crystal & symmetry & case & theory & remark & result \\
\hline
InAl2As3 & Cmc21 & neutral As vacancy (next to 3 Al and 1 In), 36-atom cell & MS0 & - & net spin moment of the cell 0.999 μB; largest spin moment on one atom 0.060 μB \\
haradaite (VSrSi$_{2}$O$_{7}$) & - & sulfur on the oxygen site (site 4 of 4), 1 in 28 & DFT (PBEsol) & - & net spin moment of the cell 4 μB; largest spin moment on one atom 0.733 μB \\
CaB$_{4}$O$_{7}$ & #31 & cadmium on the boron site (site 2 of 2), 1 in 16 & PBEsol+D3 & - & net spin moment of the cell 1 μB; largest spin moment on one atom 0.496 μB \\
TlKRb$_{2}$Br$_{4}$ & #10 & tellurium on the bromine site (next to 2 K, 3 Rb and 1 Tl), 1 in 16 & DFT-LDA & - & net spin moment of the cell 1.001 μB; largest spin moment on one atom 0.299 μB \\
WNa$_{2}$O$_{4}$ & #141 & tantalum on the tungsten site, 1 in 4 & DFT (PBEsol) & - & net spin moment of the cell 0.999 μB; largest spin moment on one atom 0.184 μB \\
Ga4Al4Te3Se5 & P3m1 & Cl substituting for Se (site 2 of 5), 1 in 20 & PBEsol+D3 & doubtful: the moment doesn't fit the electron count, so bands are partly filled on this k-mesh & net spin moment of the cell 0.778 μB; largest spin moment on one atom 0.138 μB \\
GaInO$_{3}$ II & - & rhenium on the indium site, 1 in 8 & r²SCAN+D3(BJ)-ATM & doubtful: the moment doesn't fit the electron count, so bands are partly filled on this k-mesh & net spin moment of the cell 2.936 μB; largest spin moment on one atom 1.736 μB \\
BiZn$_{2}$ScO$_{6}$ & #146 & gold on the zinc site (site 2 of 2), 1 in 8 & r²SCAN+D3(BJ) & - & net spin moment of the cell 1 μB; largest spin moment on one atom 0.472 μB \\
Fe$_{2}$SrBa$_{3}$O$_{9}$ & #164 & neutral oxygen vacancy defect (6-fold site), 45-atom cell & r²SCAN+rVV10 & not the ground state & net spin moment of the cell 20 μB; largest spin moment on one atom 2.977 μB \\
ZnSiN2 & I-42d & Cu substituting for Zn, 1 in 10 & r2SCAN meta-GGA & - & net spin moment of the cell 1 μB; largest spin moment on one atom 0.546 μB \\
Al$_{3}$Co$_{3}$Si & #166 & arsenic on the silicon site, 1 in 4 & HSEsol & doubtful & net spin moment of the cell 7.113 μB \\
WO3 & P63/mcm & neutral O vacancy (next to 1 W), 24-atom cell & DFT-LDA & doubtful & net spin moment of the cell 0.001 μB \\